When Al1 N5 Sc2 Y2 (No. 71) is calculated with PBEsol, the shear modulus (Hill average) is 124.8 GPa, the Young's modulus (Hill average) is 307.1 GPa, the Poisson's ratio (Hill average) is 0.230, the longitudinal speed of sound in a polycrystal is 8.419 km/s and the transverse speed of sound in a polycrystal is 4.987 km/s.
We ran PBEsol on Li3 S3 Sb1 Se1 (No. 8) and found that its shear modulus (Hill average) is 11.35 GPa, its Young's modulus (Hill average) is 30.20 GPa, its highest zone-centre vibration of the computed cell is 398.1 cm⁻¹, its energy of mixing from Li3SbS4 and Li3SbSe4 in the I-42m structure is 0.840 meV/atom, its Poisson's ratio (Hill average) is 0.331 and its longitudinal speed of sound in a polycrystal is 3.880 km/s.
When Ca1 S1 Sr1 Te1 (No. 160) is calculated with PET-MAD-S 1.6 (machine-learned potential), the shear modulus (Hill average) is 28.40 GPa, the Young's modulus (Hill average) is 70.56 GPa, the elastic constant C11 is 78.89 GPa, the elastic constant C12 is 25.52 GPa, the elastic constant C13 is 31.38 GPa and the elastic constant C33 is 76.13 GPa.
When B2 Ti1 W2 (No. 127) is calculated with SevenNet-0 (machine-learned potential), the shear modulus (Hill average) is 79.99 GPa, the Young's modulus (Hill average) is 218.0 GPa, the elastic constant C11 is 375.6 GPa, the elastic constant C12 is 226.6 GPa, the elastic constant C13 is 208.3 GPa and the elastic constant C33 is 343.8 GPa.
When C3 Si2 Ti1 (No. 156) is calculated with PET-OMat-S (machine-learned potential), the shear modulus (Hill average) is 85.42 GPa, the Young's modulus (Hill average) is 221.9 GPa, the elastic constant C11 is 364.5 GPa, the elastic constant C12 is 100.5 GPa, the elastic constant C13 is 81.28 GPa and the elastic constant C33 is 399.4 GPa.
We ran PET-MAD-S 1.6 (machine-learned potential) on Ba4 Br1 F1 N2 (No. 166) and found that its shear modulus (Hill average) is 23.38 GPa, its Young's modulus (Hill average) is 59.52 GPa, its elastic constant C11 is 72.42 GPa, its elastic constant C12 is 26.99 GPa, its elastic constant C13 is 28.03 GPa and its elastic constant C33 is 83.07 GPa.
We ran PET-OMat-S (machine-learned potential) on Co2 Ru1 V1 (No. 123) and found that its shear modulus (Hill average) is 136.7 GPa, its Young's modulus (Hill average) is 343.7 GPa, its elastic constant C11 is 344.0 GPa, its elastic constant C12 is 198.4 GPa, its elastic constant C13 is 168.0 GPa and its elastic constant C33 is 363.3 GPa.
When Br3 Cl3 Cs2 Ga2 (No. 1) is calculated with PBEsol, the shear modulus (Hill average) is 2.80 GPa, the Young's modulus (Hill average) is 7.50 GPa, the highest zone-centre vibration of the computed cell is 344.3 cm⁻¹, the Poisson's ratio (Hill average) is 0.341, the longitudinal speed of sound in a polycrystal is 1.842 km/s and the transverse speed of sound in a polycrystal is 0.904 km/s.
When K1 Rh1 Te2 (No. 166) is calculated with PET-MAD-S 1.6 (machine-learned potential), the shear modulus (Hill average) is 22.11 GPa, the Young's modulus (Hill average) is 56.17 GPa, the elastic constant C11 is 89.15 GPa, the elastic constant C12 is 25.35 GPa, the elastic constant C13 is 24.71 GPa and the elastic constant C33 is 51.16 GPa.
When Ba2SrCd2 (P-3m1) is calculated with MACE-MPA-0 (machine-learned potential), the shear modulus (Hill average) is 9.49 GPa, the Young's modulus (Hill average) is 23.68 GPa, the elastic constant C11 is 27.61 GPa, the elastic constant C12 is 9.73 GPa, the elastic constant C13 is 10.22 GPa and the elastic constant C33 is 25.00 GPa.
When Ti2Ni2InSb (I-42d) is calculated with PBEsol, the shear modulus (Hill average) is 71.35 GPa, the Young's modulus (Hill average) is 182.3 GPa, the elastic constant C11 is 240.3 GPa, the elastic constant C12 is 84.46 GPa, the elastic constant C13 is 85.72 GPa and the elastic constant C33 is 237.5 GPa.
We ran PET-MAD-S 1.6 (machine-learned potential) on Lu4S4TeSe (C2/m) and found that its shear modulus (Hill average) is 30.65 GPa, its Young's modulus (Hill average) is 77.18 GPa, its Poisson's ratio (Hill average) is 0.259, its longitudinal speed of sound in a polycrystal is 3.833 km/s, its transverse speed of sound in a polycrystal is 2.185 km/s and its elastic Debye temperature is 241.7 K.
We ran PBEsol+D3(BJ) on Ge1 I1 K1 O6 (No. 149) and found that its shear modulus (Hill average) is 33.90 GPa, its Young's modulus (Hill average) is 86.53 GPa, its elastic constant C11 is 196.1 GPa, its elastic constant C12 is 87.27 GPa and its elastic constant C13 is 23.75 GPa.
When YRu2GeP (I4mm) is calculated with PET-OMat-S (machine-learned potential), the shear modulus (Hill average) is 77.14 GPa, the Young's modulus (Hill average) is 197.2 GPa, the elastic constant C11 is 265.3 GPa, the elastic constant C12 is 111.4 GPa, the elastic constant C13 is 92.35 GPa and the elastic constant C33 is 220.4 GPa.
When In2AlBSb4 (Amm2) is calculated with PET-OMat-S (machine-learned potential), the shear modulus (Hill average) is 23.68 GPa, the Young's modulus (Hill average) is 61.19 GPa, the Poisson's ratio (Hill average) is 0.292, the Vickers hardness (empirical estimate) is 3.575 GPa, the longitudinal speed of sound in a polycrystal is 3.922 km/s and the transverse speed of sound in a polycrystal is 2.126 km/s.
When Mg3 N1 Zn1 (No. 221) is calculated with SevenNet-0 (machine-learned potential), the shear modulus (Hill average) is 20.65 GPa, the Young's modulus (Hill average) is 54.76 GPa, the elastic constant C11 is 74.04 GPa, the elastic constant C12 is 41.61 GPa, the elastic constant C44 is 24.28 GPa and the Poisson's ratio (Hill average) is 0.326.
When Ag2 Ca1 Cl6 Sr1 (No. 146) is calculated with PBEsol, the shear modulus (Hill average) is 7.06 GPa, the Young's modulus (Hill average) is 19.95 GPa, the elastic constant C11 is 46.96 GPa, the elastic constant C12 is 33.42 GPa and the elastic constant C13 is 33.80 GPa.
When Be2 Ge1 P4 Sn1 (No. 82) is calculated with PBEsol, the shear modulus (Hill average) is 57.19 GPa, the Young's modulus (Hill average) is 139.6 GPa, the elastic constant C11 is 138.8 GPa, the elastic constant C12 is 56.11 GPa and the elastic constant C13 is 54.78 GPa.
We ran PBEsol on Hg3 Se2 Te1 (No. 156) and found that its shear modulus (Hill average) is 13.78 GPa, its Young's modulus (Hill average) is 37.71 GPa, its elastic constant C11 is 70.66 GPa, its elastic constant C12 is 38.01 GPa, its elastic constant C13 is 33.53 GPa and its elastic constant C33 is 76.48 GPa.
We ran SevenNet-0 (machine-learned potential) on Hf1 O1 Sc1 (No. 129) and found that its shear modulus (Hill average) is 33.01 GPa, its Young's modulus (Hill average) is 92.65 GPa, its elastic constant C11 is 170.6 GPa, its elastic constant C12 is 140.3 GPa, its elastic constant C13 is 157.3 GPa and its elastic constant C33 is 221.6 GPa.
We ran PET-OMAD-S (machine-learned potential) on Ir1 Mg1 Ta1 Zn1 (No. 216) and found that its shear modulus (Hill average) is 55.72 GPa, its Young's modulus (Hill average) is 151.0 GPa, its elastic constant C11 is 204.2 GPa, its elastic constant C12 is 157.9 GPa, its elastic constant C44 is 98.94 GPa and its Poisson's ratio (Hill average) is 0.355.
When PdNiIn2 (Fm-3m) is calculated with MACE-MPA-0 (machine-learned potential), the shear modulus (Hill average) is 27.31 GPa, the Young's modulus (Hill average) is 75.99 GPa, the elastic constant C11 is 132.3 GPa, the elastic constant C12 is 108.2 GPa, the elastic constant C44 is 46.76 GPa and the Poisson's ratio (Hill average) is 0.391.
We ran MACE-MPA-0 (machine-learned potential) on Cu1 Ga1 La2 Sb1 (No. 123) and found that its shear modulus (Hill average) is 13.07 GPa, its Young's modulus (Hill average) is 35.92 GPa, its elastic constant C11 is 66.07 GPa, its elastic constant C12 is 34.26 GPa, its elastic constant C13 is 26.59 GPa and its elastic constant C33 is 134.6 GPa.
When Mo1 N2 Nb1 (No. 58) is calculated with PET-MAD-S 1.6 (machine-learned potential), the shear modulus (Hill average) is 190.4 GPa, the Young's modulus (Hill average) is 470.1 GPa, the Poisson's ratio (Hill average) is 0.235, the longitudinal speed of sound in a polycrystal is 7.972 km/s, the transverse speed of sound in a polycrystal is 4.694 km/s and the elastic Debye temperature is 709.1 K.
When BSbO4 (F-43m) is calculated with PBEsol, the shear modulus (Hill average) is 22.18 GPa, the Young's modulus (Hill average) is 62.87 GPa, the elastic constant C11 is 146.1 GPa, the elastic constant C12 is 116.7 GPa, the elastic constant C44 is 29.20 GPa and the Poisson's ratio (Hill average) is 0.417.
When Ba2HfTaO6 (Fm-3m) is calculated with PET-OMAD-S (machine-learned potential), the shear modulus (Hill average) is 98.29 GPa, the Young's modulus (Hill average) is 249.5 GPa, the elastic constant C11 is 361.4 GPa, the elastic constant C12 is 89.78 GPa, the elastic constant C44 is 78.99 GPa and the Poisson's ratio (Hill average) is 0.269.
When Mg2Cd4S3Se3 (P2/m) is calculated with SevenNet-0 (machine-learned potential), the shear modulus (Hill average) is 26.10 GPa, the Young's modulus (Hill average) is 69.10 GPa, the Poisson's ratio (Hill average) is 0.324, the longitudinal speed of sound in a polycrystal is 4.330 km/s, the transverse speed of sound in a polycrystal is 2.209 km/s and the elastic Debye temperature is 265.0 K.
We ran PET-OMat-S (machine-learned potential) on BaBi (P-62m) and found that its shear modulus (Hill average) is 14.13 GPa, its Young's modulus (Hill average) is 34.82 GPa, its elastic constant C11 is 39.37 GPa, its elastic constant C12 is 23.09 GPa, its elastic constant C13 is 0.54 GPa and its elastic constant C33 is 68.25 GPa.
When In3 P1 Sb2 (No. 44) is calculated with AM05, the shear modulus (Hill average) is 23.96 GPa, the Young's modulus (Hill average) is 61.36 GPa, the Poisson's ratio (Hill average) is 0.281, the Vickers hardness (empirical estimate) is 3.618 GPa, the longitudinal speed of sound in a polycrystal is 3.803 km/s and the transverse speed of sound in a polycrystal is 2.100 km/s.
When Pd4 Se5 Te3 (No. 156) is calculated with PET-OMAD-S (machine-learned potential), the shear modulus (Hill average) is 22.14 GPa, the Young's modulus (Hill average) is 60.08 GPa, the highest zone-centre vibration of the computed cell is 208.5 cm⁻¹, the energy of mixing from PdTe2 and PdSe2 in the P-3m1 structure is 1.734 meV/atom, the Poisson's ratio (Hill average) is 0.357 and the longitudinal speed of sound in a polycrystal is 3.529 km/s.
We ran MACE-MPA-0 (machine-learned potential) on Br2 Ca3 Cl1 Sb1 (No. 123) and found that its shear modulus (Hill average) is 21.67 GPa, its Young's modulus (Hill average) is 53.42 GPa, its highest zone-centre vibration of the computed cell is 231.5 cm⁻¹, its energy of mixing from Ca3SbBr3 and Ca3SbCl3 in the Pm-3m structure is -1.496 meV/atom, its Poisson's ratio (Hill average) is 0.233 and its longitudinal speed of sound in a polycrystal is 4.399 km/s.
We ran MACE-MPA-0 (machine-learned potential) on Co4 Ru1 Si4 W1 (No. 65) and found that its shear modulus (Hill average) is 37.13 GPa, its Young's modulus (Hill average) is 105.2 GPa, its highest zone-centre vibration of the computed cell is 529.5 cm⁻¹, its Poisson's ratio (Hill average) is 0.416, its longitudinal speed of sound in a polycrystal is 5.427 km/s and its transverse speed of sound in a polycrystal is 2.056 km/s.